{"compound": "LaSc5Mg4", "space_group": "P4/mmm", "method": "DFT-r2SCAN", "net magnetic moment μ [μB/atom]": 0.00}
{"compound": "paraelectric hexagonal MnYO3", "method": "r2SCAN+U", "net magnetic moment μ [μB/atom]": 0.00, "measured": "MnYO3 (hexagonal, P63cm): saturation moment per atom = 0.04 μB (in a saturating field, average per Mn over oxygen-deficient strained film on Al2O3 with coexisting ferromagnetic and antiferromagnetic regions, SQUID magnetometry)"}
{"compound": "VNb2Se6", "space_group": "P-1", "method": "r2SCAN+rVV10", "net magnetic moment μ [μB/atom]": 0.00}
{"compound": "Zn3Co2Fe12O24", "space_group": "Imm2", "method": "r2SCAN+U", "net magnetic moment μ [μB/atom]": 0.78}
{"compound": "EuBS3O12", "space_group": "C2/c", "method": "DFT-r2SCAN", "net magnetic moment μ [μB/atom]": 0.35}
{"compound": "ZnCoSr", "space_group": "Imma", "method": "DFT-r2SCAN", "net magnetic moment μ [μB/atom]": 0.39}
{"compound": "MnCuZnGa", "space_group": "Pmmm", "method": "DFT-r2SCAN", "net magnetic moment μ [μB/atom]": 0.00}
{"compound": "Cu2Ni9V", "space_group": "P4/mmm", "method": "DFT-r2SCAN", "net magnetic moment μ [μB/atom]": 0.28}